Calculations on an O atom (bonded to 3 In; 3.39 Å from the defect) at an O vacancy (charge 0; the missing O was bonded to 3 In; nearest metals In at 1.7 Å, In at 2.0 Å, In at 2.6 Å, In at 3.8 Å and In at 3.8 Å) in amorphous-phase In$_{2}$O$_{3}$ with r2SCAN meta-GGA (remark: not checked against measurements; a learned potential made the glass; it may ionize in a larger cell; with the core hole its sign may differ) yield an initial-state O 1s binding-energy shift (relative to its element's mean in the defect-free film) of -0.21 eV and an initial-state O 1s binding-energy shift (relative to the same atom without the defect) of -0.15 eV.
With LAK on r2SCAN geometries, we obtain for a Zn atom (bonded to 4 O at 2.00 to 2.06 Å) in a-InGaZnO$_{4}$ (cooling rate 3 K/ps) (quenched sample no. 4, free of defects) (remark: such values missed their lab check; a learned potential made the glass) a quadrupole coupling C_Q of ⁶⁷Zn of 9.7 MHz.
With r2SCAN meta-GGA, we obtain for an O atom (bonded to 1 In and 3 Zn; 2.95 Å from the defect) at interstitial H (charge -1; as a hydroxyl; nearest metals Zn at 2.4 Å, Zn at 2.4 Å, Zn at 2.5 Å, In at 2.7 Å and In at 3.0 Å) in amorphous In-Zn oxide (In:Zn = 1:1) (remark: such values missed their lab check; a learned potential made the glass; it may ionize in a larger cell; metals trap two of the electrons, and in HSE06 such forms are almost never as stable as charge +1) a quadrupole coupling C_Q of ¹⁷O of 2.92 MHz and a field-gradient asymmetry η of 0.24.
With r2SCAN+rVV10, we obtain for a stack of two oppositely oriented PtS$_{2}$ monolayers in the AbC CbA arrangement (under -2% biaxial strain, stacking listed bottom to top, anions in uppercase) (remark: not checked against measurements) an energy relative to AbC AcB stacking of 85.41 meV per unit cell and an interlayer spacing between the facing atomic planes of 3.749 Å.
With r2SCAN+rVV10//rev-vdW-DF2, we obtain for CHCCHCHCHC(ads) on IrSi(011) (b < a < c setting) with outermost Si layer (remark: the same calculation in rev-vdW-DF2 missed its lab check) a formation energy (against CH4(g) and H2(g)) of 8.36 eV.
With ωB97M-V//ωB97X-D3(BJ), we obtain for the gas-phase ion-pair formation e⁻ + SiHMe(OEt)2 → SiHMe(OEt)⁺ + OEt⁻ + e⁻ (remark: not checked against measurements) a thermochemical threshold energy at 0 K of 9.77 eV.
Calculations on a C atom (bonded to H and 2 C, and to Cu of the surface; one of 3 alike) of intact adsorbed pyridine on clean Cu(100) (coverage 0.99 × 10¹⁴ cm⁻²) with PBEsol ΔSCF on r2SCAN+rVV10 geometries (remark: not checked against measurements) yield a core-level C 1s binding-energy shift (relative to C bonded to H and 2 C in gaseous pyridine, 1.39 and 1.39 Å from its heavy neighbours, after adding the adsorbate-free surface's work function) of -2.02 eV.
Calculations on an O atom (neighbours Ga at 1.88 Å (which has 5 O), Ga at 1.92 Å (5 O), Ga at 1.96 Å (5 O)) in amorphous Ga2O3 (defect-free, quenched sample 4) with HSE06 ΔSCF on r2SCAN geometries (remark: not checked against measurements; a learned potential made the glass) yield a core-level O 1s binding-energy shift (relative to its element's mean in the defect-free film) of -0.45 eV.
With DFT (PBEsol), we obtain for diffusion of the Sn$_{C}$-V$_{C}$ complex in cubic C (Fd$\bar{3}$m, no. 227) (path: the lowest for long-range travel, charge -2) (remark: depends on the cell's size; the same calculation in r2SCAN missed its lab check) a migration volume (positive if pressure raises the barrier) of 5.8 Å³, a slope of the migration barrier with tensile biaxial strain in the (001) plane (minimum over orientations) of -478 meV/%, a slope of the migration barrier with tensile biaxial strain in the (001) plane (maximum over orientations) of 104 meV/%, a slope of the migration barrier with tensile strain under uniaxial stress along [110] (minimum over orientations) of -236 meV/% and a slope of the migration barrier with tensile strain under uniaxial stress along [110] (maximum over orientations) of 330 meV/%.
With scalar-relativistic LDA, we obtain for a two-atom system of uncharged Ar and Ag in free space (lowest-lying state found, measured from the free-atom dissociation limit) (remark: not checked against measurements) an interaction energy (0.25 Å apart) of 8895.5 eV, an interaction energy (0.3 Å apart) of 5931.2 eV, an interaction energy (0.35 Å apart) of 4062.1 eV, an interaction energy (0.4 Å apart) of 2833.4 eV, an interaction energy (0.45 Å apart) of 2042.3 eV and an interaction energy (0.5 Å apart) of 1510.9 eV.
Calculations on CrB-type SrSi (Cmcm, no. 63) (at the r2SCAN equilibrium geometry, lattice constants ordered c < a < b) with HSE06 hybrid DFT yield a ballistic conductance per area (across the (111) plane) of 0.180 ×10¹⁵ S/m².
With r2SCAN+rVV10, we obtain for mixed H/F-terminated Si(111), made from the one-H-per-top-Si-atom surface by replacing 5.2 H per nm² with F (1.15 nm^2 surface supercell) a mean Bader charge before the modification (surface Si bonded to 1 F of the added atoms) of 0.67 e, a mean Bader charge after the modification (surface Si bonded to 1 F of the added atoms) of 0.84 e, a mean length of the intact back bonds to Si before the modification (surface Si bonded to 1 F of the added atoms) of 2.346 Å and a mean length of the intact back bonds to Si after the modification (surface Si bonded to 1 F of the added atoms) of 2.346 Å.
Calculations on symmetric [1$\bar{1}$00] tilt GB on the (11$\bar{2}$8) plane in hcp Zr with r2SCAN meta-GGA (remark: not checked against measurements) yield a work of cleaving the perfect crystal on the boundary's planes of 3.79 J/m².
With HSE06 hybrid DFT, we obtain for the N-for-O substitution in amorphous In-Ga oxide with 2 In to every 1 Ga (O site originally coordinated by four In atoms at 2.14, 2.16, 2.20 and 2.38 Å) (remark: a learned potential made the glass; not checked against measurements, and a related check on crystals missed; a single hole may be bound too weakly; one site in one model) a transition level below conduction band (+1/0) of 0.27 eV, a transition level below conduction band (0/-1) of 0.97 eV, a transition level above valence band (+1/0) of 2.19 eV and a transition level above valence band (0/-1) of 1.49 eV.
Calculations on Nb on W's site beside N on Se's site in free-standing monolayer 2H-WSe2 with HSE06 hybrid DFT (remark: a lower bound, as the guest's own compounds aren't counted; not checked against measurements) yield a formation energy when neutral (W-rich, with Nb from bcc Nb and N from N2 gas) of -0.52 eV and a formation energy when neutral (Se-rich, with Nb from bcc Nb and N from N2 gas) of -1.50 eV.
With B3LYP-D4/C-PCM with no outer waters, we obtain for [MoO$_{3}$(C$_{9}$H$_{6}$NO)(H$_{2}$O)]⁻ in aqueous solution (distorted octahedral, singlet, ligand bound by 1 phenolic O and 1 ring N; ligand, in any protonation state: 8-hydroxyquinolinate) a O-H bond length of the most positive H of 0.970 Å, a zero-point energy of 430.0 kJ/mol and a coordination number of Mo of 6.
With r2SCAN meta-GGA, we obtain for manganese diffusion by exchange with a vacancy in cubic TiN (Fm$\bar{3}$m, no. 225) (replacing nitrogen, with a nitrogen-site vacancy as its partner) (remark: not checked against measurements) a solute-vacancy binding energy (positive if they attract) of 0.25 eV.
Calculations on the band of the O-H stretch of weakly hydrogen-bonded OH bonded to Si (one mode per cell) at the reacting site after the step O-MoCl4* + H2O → O-MoCl3(OH)* + HCl (earlier: MoCl5 binds at O-H and loses Cl as HCl) on α-cristobalite SiO2(101) with 4.9 single silanols per nm² (1.6 nm² cell) with DFT (PBEsol) (remark: not checked against measurements; the product may have lower forms) yield an infrared intensity (per cell, field normal to the surface) of 120 km/mol.
With HSE06 ΔSCF on r2SCAN geometries, we obtain for an O atom (neighbours Zn at 1.86 Å (which has 3 O), Zn at 2.03 Å (5 O), In at 2.18 Å (6 O), In at 2.22 Å (6 O); 3.01 Å from the defect) at an O vacancy holding one H (charge +1; as H on metal; the missing O was bonded to 1 Ga and 2 Zn; nearest metals Ga at 1.9 Å, Zn at 2.0 Å, Zn at 2.3 Å, In at 3.0 Å and Ga at 3.4 Å) in amorphous In-Ga-Zn-O (In:Ga:Zn = 5:1:3) (remark: not checked against measurements; a learned potential made the glass; without the cell's charged background, about 0.2 eV higher per unit of positive charge) a core-level O 1s binding-energy shift (relative to its element's mean in the defect-free film) of 0.28 eV.
Calculations on a trivalent silicon defect bonded to three oxygen atoms near the SiO$_{2}$/Si(001) interface in model 3 (3.6 Å into the amorphous SiO2 from interface 2, total charge 0, reaction: Si-H + H′2 → Si-H′ + HH′) with r2SCAN+rVV10 (remark: one path at one site in one model; the same calculation in HSE06 missed its lab check) yield an energy of the initial state relative to the neutral passivated site alone and H2 in the gas of 0.18 eV, an energy of the transition state relative to the neutral passivated site alone and H2 in the gas of 2.53 eV and an energy of the final state relative to the neutral passivated site alone and H2 in the gas of -0.09 eV.
With r2SCAN ΔSCF on r2SCAN+rVV10 geometries, we obtain for a C atom (bonded to 2 H and 2 C; one of 2 alike) of intact adsorbed BuOH on clean Ru(0001) (coverage 0.99 × 10¹⁴ cm⁻²) (remark: its lab check passed, but had no case like this) a core-level C 1s binding energy (from the Fermi level, calibrated to one measured line) of 284.63 eV.
With r2SCAN meta-GGA, we obtain for indium at the silicon position (InSi) in CaF2-type CoSi$_{2}$ (remark: not checked against measurements) a relaxation volume of 10.6 Å³, a slope of the formation energy with tensile biaxial strain in the (001) plane of -104 meV/% and a slope of the formation energy with tensile strain under uniaxial stress along [100] of -33 meV/%.
With B2GP-PLYP-D3(BJ)//ωB97X-D3(BJ), we obtain for Br atom loss from gaseous RuCl2Br to form RuCl2 (remark: not checked against measurements) a bond dissociation energy at 0 K of 2.01 eV.
Calculations on V_O near the SiO$_{2}$/Si$_{3}$N$_{4}$ interface (5.2 Å from interface 2 in a-SiO$_{2}$, coordinated by 2 Si) with TASK (remark: one site in one model; not converged with the cell's size; the same calculation in HSE06 missed its lab check) yield an effective correlation energy U (charge +1) of -1.51 eV.
With RPBE + transition-state theory with r2SCAN vibrations, we obtain for the Cu vacancy on Al-terminated D513 Cu2Al3(0001) (most stable rearrangement of the surface atoms found with 1×1 periodicity) (remark: the same calculation in r2SCAN missed its lab check on pure metals' adatoms; its lowest form is Al vacancy plus Al on Cu's site; a lower path may exist; this form of the face wouldn't be stable in equilibrium; an unusually large prefactor, for which the harmonic approximation is untested) a log10 of the defect's own diffusion coefficient in cm²/s at 300 °C of -11.8, a log10 of the surface mass-transport diffusivity δD in cm³/s at 100 °C (stoichiometric crystal) of -32.7, a log10 of the surface mass-transport diffusivity δD in cm³/s at 300 °C (stoichiometric crystal) of -23.8 and a log10 of the surface mass-transport diffusivity δD in cm³/s at 400 °C (stoichiometric crystal) of -21.4.
Calculations on an In atom (neighbours O at 2.07, 2.07, 2.13, 2.22, 2.40 and 2.47 Å; nearest metal Ga at 3.11 Å; 4.64 Å from the defect) at an O vacancy (charge +1; the missing O was bonded to 1 In and 2 Ga; nearest metals Ga at 1.6 Å, Ga at 2.8 Å, In at 2.8 Å, In at 2.9 Å and Zn at 3.2 Å) in amorphous In-Ga-Zn-O (In:Ga:Zn = 1:2:1) with HSE06 on r2SCAN geometries (remark: a learned potential made the glass; this form is never the stable one in HSE06) yield a net s spin on the atom (in its PAW sphere) of 0.005 electrons, a net p spin on the atom (in its PAW sphere) of 0.001 electrons and a net d spin on the atom (in its PAW sphere) of 0.000 electrons.
Calculations on the gas-phase reaction FeI(CO)$_{2}$⁻ → Fe(CO)$_{2}$⁻ + I with ωB97M-V//ωB97X-D3(BJ) (remark: not checked against measurements; unsure, as CCSD(T) disagrees; spin-contaminated; a ground state's spin is unsure) yield a dissociation energy at 0 K of 4.10 eV.
With DFT-LDA, we obtain for layered hexagonal (held flat) GaN with Mg on 33.3% of the cation sites and Nb on 16.7% of the cation sites (stress-free, one quasi-random Ga24Mg16Nb8N48 cell) (remark: not checked against measurements) a lattice constant a of 3.441 Å and a lattice constant c of 4.402 Å.
Calculations on the gas-phase reaction V(OtBu)4 + NH3 → V(NH2)(OtBu)3 + tBuOH with r2SCAN-D4//PBE0-D3(BJ) (remark: not checked against measurements; the barrier from the reactants' complex may be much higher) yield an activation enthalpy at 298 K (one step, from separated reactants) of 75.1 kJ/mol.
With transition-state theory with Eckart tunneling on CCSD(T)//ωB97X-D3(BJ), we obtain for the gas-phase reaction HF + cyclo[OSiH2OSiH2] → HOSiH2OSiH2F (second reactant: a molecular model of a siloxane ring of two Si; surface modeled: silica) (remark: not checked against measurements) a log10 of the rate constant in cm³ molecule⁻¹ s⁻¹ (100 °C, high-pressure limit) of -17.7, a log10 of the rate constant in cm³ molecule⁻¹ s⁻¹ (200 °C, high-pressure limit) of -16.7, a log10 of the rate constant in cm³ molecule⁻¹ s⁻¹ (300 °C, high-pressure limit) of -15.9 and a log10 of the rate constant in cm³ molecule⁻¹ s⁻¹ (400 °C, high-pressure limit) of -15.4.
Calculations on the reaction O-H* + Hf(NMe2)4 → O-Hf(NMe2)3* + HNMe2 (Hf(NMe2)4 = tetrakis(dimethylamido)hafnium) at a full inhibitor layer of aniline (bound by aniline + OH* → C6H6N* + H2O; 4.5 per nm²) on amorphous Al2O3 with 7.2 OH per nm² (1.11 nm² cell) with HSE06-D3(BJ)//r2SCAN+rVV10 (remark: not checked against measurements; from a constrained structure, not a true saddle; one patch of a glass that a learned potential made; the slab has a lower form) yield a transition-state energy (relative to the separated reactants) of 9.27 eV and an activation barrier (from the adsorbed state) of 10.03 eV.
With B2GP-PLYP-D3(BJ)//ωB97X-D3(BJ), we obtain for the gas-phase bond fission of ZrOCl$_{2}$ yielding ZrCl$_{2}$ + O (remark: not checked against measurements) a bond dissociation energy at 0 K of 7.69 eV.